{"formula": "Ba2BiNbO6", "sg": "C2/m", "xc": "MACE-MPA-0 (machine-learned potential)", "bulk modulus B_0 [GPa]": 126}
{"formula": "Ti4ZnGeC2", "sg": "P-6m2", "xc": "PBEsol", "bulk modulus B_0 [GPa]": 149}
{"formula": "RuFeIr4", "sg": "Pmmm", "xc": "PBEsol", "bulk modulus B_0 [GPa]": 333}
{"formula": "Ti3AlP", "sg": "Cmcm", "xc": "r2SCAN", "bulk modulus B_0 [GPa]": 120}
{"formula": "V5CrPd2", "sg": "P-4m2", "xc": "SevenNet-0 (machine-learned potential)", "bulk modulus B_0 [GPa]": 199}
{"formula": "MoWRu4Ni4", "sg": "Amm2", "xc": "PBEsol", "bulk modulus B_0 [GPa]": 284}
{"formula": "In3GaSbAs3", "sg": "Pm", "xc": "PET-MAD-S 1.6 (machine-learned potential)", "bulk modulus B_0 [GPa]": 19}
{"formula": "Co2Ge3", "sg": "C2/c", "xc": "MACE-MPA-0 (machine-learned potential)", "bulk modulus B_0 [GPa]": 110}
{"formula": "RuIrS4", "sg": "P2_1/c", "xc": "PBEsol", "bulk modulus B_0 [GPa]": 191}
{"formula": "Hf7ZrSi2C4", "sg": "Cm", "xc": "PBEsol", "bulk modulus B_0 [GPa]": 184}
{"formula": "Ti3MoGa2", "sg": "P4/mmm", "xc": "PBEsol", "bulk modulus B_0 [GPa]": 143}
{"formula": "PdCuZnAl", "sg": "F-43m", "xc": "PBEsol", "bulk modulus B_0 [GPa]": 152}
{"formula": "MnFe2Ni", "sg": "P3m1", "xc": "PBEsol", "bulk modulus B_0 [GPa]": 256}
{"formula": "SrCa2Zn2Ga7", "sg": "R-3m", "xc": "PET-OMat-S (machine-learned potential)", "bulk modulus B_0 [GPa]": 45}
{"formula": "Li2PbMnCl6", "sg": "R-3", "xc": "HSE06", "bulk modulus B_0 [GPa]": 29}
{"formula": "Sc2GeS", "sg": "R-3m", "xc": "PET-OMat-S (machine-learned potential)", "bulk modulus B_0 [GPa]": 78}